DFT results

Al on Si's site at the perfect 60° dislocation in Si (space group Fd-3m) (Burgers vector 1/2⟨110⟩, line along ⟨110⟩, glide plane (111), core structure: glide set, with a 5/7 ring and its core atoms paired along the line, one defect per 15.4 Å of line) was studied in DFT-r2SCAN, where its d_min(Al–X) in bulk, X = any neighboring atom, charge state -1 equals 2.41 angstrom and its q_Löwdin(Al), bulk, defect charge -1 equals 0.04 e.